DFT results

compound	space group	theory	result
Au3 K3 Sb2	R-3m	hybrid DFT (HSE06)	calculated bandgap energy 1.39 eV
Ba1 Ge1 Na2 Te4	I-42m	r²SCAN+rVV10	electric field gradient V_zz at Te 55.1 ×10²¹ V/m²; asymmetry parameter η of the Te EFG tensor 0.12